Computed values

When the 121Sb Mössbauer spectrum of ordered SrPt2Sb1.5As0.5 in P-4m2 is calculated with r²SCAN, the ⟨δ⟩ relative to InSb is 1.16 mm/s.
We ran r2SCAN+rVV10 on the 121Sb Mössbauer spectrum of K6Tl2Sb3 in C2/c and found that its ⟨δ⟩ relative to InSb is 0.38 mm/s.
When the 121Sb Mössbauer spectrum of Ti2CoIrSb2 in Pm is calculated with r²SCAN, the ⟨δ⟩ relative to InSb is 2.94 mm/s.
When the 121Sb Mössbauer spectrum of Ba2HgSb2 in Cmc21 is calculated with r2SCAN+rVV10, the ⟨δ⟩ relative to InSb is 0.40 mm/s.
When the 121Sb Mössbauer spectrum of BaCoSb2 in Cmcm is calculated with r2SCAN+rVV10, the ⟨δ⟩ relative to InSb is -0.07 mm/s.
We ran r2SCAN+rVV10 on the 121Sb Mössbauer spectrum of Ba5In4Sb6 in Pmmn and found that its ⟨δ⟩ relative to InSb is 0.54 mm/s.
When the 121Sb Mössbauer spectrum of LaCoSb2 in P4/nmm is calculated with r²SCAN, the ⟨δ⟩ relative to InSb is 0.16 mm/s.
We ran r²SCAN on the 121Sb Mössbauer spectrum of Ni12GeSb3 in P4/mmm and found that its ⟨δ⟩ relative to InSb is 3.03 mm/s.